{"formula": "OH-terminated amorphous HfO2 (6.7 OH nm⁻²)", "case": "reaction [C4H9S]* + MoO2Cl2 → Cl* + [C4H9S]MoO2Cl at a full inhibitor layer of butanethiol (bound by BuSH + OH* → C4H9S* + H2O; 3.3 per nm²), 1.19 nm² cell, gas at 10 Pa", "xc": "transition-state theory on optB88-vdW//r2SCAN+rVV10", "remark": "not checked against measurements; from a constrained structure, not a true saddle; in the adsorbed product the ligand only bridges to the surface; one patch of a glass that a learned potential made; the constraint may raise the top; the products lie above the transition state; with estimated vibrations", "log10 of the reverse rate constant in s⁻¹ (400 °C)": 13.0}
{"formula": "clean TiN(100)", "case": "reaction [C5H7O2]* + TiCl4 → Cl* + [C5H7O2]TiCl3* at a full inhibitor layer of acetylacetone (enol) (bound by Hacac → C5H7O2* + ½ H2; 3.4 per nm²), 1.78 nm² cell, gas at 10 Pa", "xc": "transition-state theory on optB88-vdW//r2SCAN+rVV10", "remark": "not checked against measurements; from a constrained structure, not a true saddle; in the adsorbed product the ligand only bridges to the surface; other bonds change too; the top may be a constrained point on the way into the layer; with estimated vibrations", "log10 of the reverse rate constant in s⁻¹ (250 °C)": -0.6}
{"formula": "clean (110) facet of Mo", "case": "reaction MoCl5 → MoCl4* + Cl* at a full inhibitor layer of CF3COOH (bound by CF3COOH → C2OF3* + O* + ½ H2; 3.9 per nm²), 1.54 nm² cell, gas at 10 Pa", "xc": "transition-state theory on r2SCAN+rVV10", "remark": "not checked against measurements; a product has no bond to the surface, and might desorb; from a constrained structure, not a true saddle; the inhibitors move aside, over an unknown barrier; with estimated vibrations", "log10 of the reverse rate constant in s⁻¹ (400 °C)": 5.7}
{"formula": "bare W(110)", "case": "reaction Ru(tmm)(CO)3 → C7H5O3Ru* + H* (by C-H scission; Ru(tmm)(CO)3 = tricarbonyl(trimethylenemethane)ruthenium) at a full inhibitor layer of aniline (bound by aniline → C6H6N* + ½ H2; 2.0 per nm²), 1.48 nm² cell, gas at 10 Pa", "xc": "transition-state theory on r2SCAN+rVV10", "remark": "not checked against measurements; no path to this product was searched; with estimated vibrations", "log10 of the reverse rate constant in s⁻¹ (250 °C)": 1.5}
{"formula": "amorphous SiO2 with 4.1 OH per nm²", "case": "reaction O-H* + SiH3Cl → O-SiH3* + HCl, 1.45 nm² cell, gas at 10 Pa", "xc": "transition-state theory on r2SCAN+rVV10", "remark": "this method missed its lab check on sticking probabilities; one patch of a glass that a learned potential made; the reference surface relaxed to a lower form; the slab has a lower form", "log10 of the reverse rate constant in s⁻¹ (250 °C)": 2.0, "log10 of the reaction probability per collision (250 °C)": -8.9}
{"formula": "clean (111) facet of Cu", "case": "reaction HfCp(NMe2)3 → C11H22HfN3* + H* (by C-H scission; HfCp(NMe2)3 = (cyclopentadienyl)tris(dimethylamido)hafnium) at a full inhibitor layer of hexafluoroacetylacetone (enol) (bound by Hhfac → C5HO2F6* + ½ H2; 2.7 per nm²), less one molecule per cell,, 1.48 nm² cell, gas at 10 Pa", "xc": "transition-state theory on r2SCAN+rVV10", "remark": "not checked against measurements; a product has no bond to the surface, and might desorb; an unconfirmed saddle; the inhibitors move aside, over an unknown barrier; with estimated vibrations", "log10 of the reverse rate constant in s⁻¹ (250 °C)": 10.1}
{"formula": "clean (0001) facet of Ru", "case": "reaction Ru(tmm)(CO)3 → C7H5O3Ru* + H* (by C-H scission; Ru(tmm)(CO)3 = tricarbonyl(trimethylenemethane)ruthenium), 1.01 nm² cell, gas at 10 Pa", "xc": "transition-state theory on rev-vdW-DF2//r2SCAN+rVV10", "remark": "this method missed its lab check on sticking probabilities; with estimated vibrations", "log10 of the reverse rate constant in s⁻¹ (250 °C)": 7.3, "log10 of the reaction probability per collision (250 °C)": 0.0}
{"formula": "OH-terminated amorphous Al2O3 (7.2 OH nm⁻²)", "case": "reaction O-H* + Ta(NMe2)5 → O-Ta(NMe2)4* + HNMe2 (Ta(NMe2)5 = pentakis(dimethylamido)tantalum), 1.11 nm² cell, gas at 10 Pa", "xc": "transition-state theory on optB88-vdW//r2SCAN+rVV10", "remark": "r2SCAN+rVV10 missed its lab check on sticking probabilities; one patch of a glass that a learned potential made; other bonds change too; the slab has a lower form", "log10 of the reverse rate constant in s⁻¹ (250 °C)": 4.8, "log10 of the reaction probability per collision (250 °C)": 0.0}
{"formula": "native-oxide model for ruthenium consisting of a disordered RuO2 layer on Ru(0001) with 3.8 OH per square nanometre", "case": "reaction O-H* + RuO4 → O-RuO3(OH)*, 1.57 nm² cell, gas at 10 Pa", "xc": "transition-state theory on optB88-vdW//r2SCAN+rVV10", "remark": "r2SCAN+rVV10 missed its lab check on sticking probabilities; its electronic state is in doubt; one patch of a glass that a learned potential made; other bonds change too", "log10 of the reverse rate constant in s⁻¹ (250 °C)": 3.8}
{"formula": "amorphous MoO3 with 4.1 × 10¹⁴ OH/cm² (model of Mo native oxide)", "case": "reaction O-H* + hexyne → O-(hexyne·H)* (hexyne = 3-hexyne), 1.46 nm² cell, gas at 10 Pa", "xc": "transition-state theory on HSE06-D3(BJ)//r2SCAN+rVV10", "remark": "r2SCAN+rVV10 missed its lab check on sticking probabilities; a structure isn't fully relaxed; one patch of a glass that a learned potential made", "log10 of the reverse rate constant in s⁻¹ (250 °C)": -4.5}
{"formula": "model native oxide of W: a-WO3, 4.1 OH nm⁻²", "case": "reaction OH* + Hacac → acac* + H2O (Hacac = acetylacetone (enol)), 1.46 nm² cell, gas at 10 Pa", "xc": "transition-state theory on ωB97M-V//r2SCAN+rVV10", "remark": "r2SCAN+rVV10 missed its lab check on sticking probabilities; one patch of a glass that a learned potential made; other bonds change too; with estimated vibrations", "log10 of the reverse rate constant in s⁻¹ (250 °C)": 9.3}
{"formula": "AlN(0001), with NH2 on three in four of the top Al atoms and NH3 on the rest", "case": "reaction N-H* + Ru(EtCp)2 → N-Ru(EtCp)* + EtCpH (Ru(EtCp)2 = bis(ethylcyclopentadienyl)ruthenium), 1.00 nm² cell, gas at 10 Pa", "xc": "transition-state theory on HSE06-D3(BJ)//r2SCAN+rVV10", "remark": "r2SCAN+rVV10 missed its lab check on sticking probabilities; a lower path may exist; the polar slab has an unscreened field", "log10 of the reverse rate constant in s⁻¹ (250 °C)": 12.3, "log10 of the reaction probability per collision (250 °C)": -31.7}
{"formula": "amorphous Si3N4 film surface with NH2 and NH site densities of 4.3 and 4.3 nm⁻², respectively", "case": "reaction N-H* + MoO2Br2 → N-MoO2Br* + HBr at a full inhibitor layer of acetylacetone (enol) (bound by Hacac + NH2* → C5H7O2* + NH3; 3.4 per nm²), 1.16 nm² cell, gas at 10 Pa", "xc": "transition-state theory on optB88-vdW//r2SCAN+rVV10", "remark": "not checked against measurements; a higher saddle may lie on the way; an unconfirmed saddle; its edge-sharing tetrahedra may be unusually reactive; one patch of a glass that a learned potential made; other bonds change too; the slab has a lower form; with estimated vibrations", "log10 of the reverse rate constant in s⁻¹ (400 °C)": 4.7}
{"formula": "amorphous Ta2O5 with 4.7 OH per nm²", "case": "reaction O-H* + MoF6 → O-MoF5* + HF, 1.27 nm² cell, gas at 10 Pa", "xc": "transition-state theory on rev-vdW-DF2//r2SCAN+rVV10", "remark": "this method missed its lab check on sticking probabilities; a lower path may exist; a proton moves first, over the path's highest saddle; one patch of a glass that a learned potential made; other bonds change too; the slab has a lower form", "log10 of the reverse rate constant in s⁻¹ (250 °C)": 6.9, "log10 of the reaction probability per collision (250 °C)": -0.1}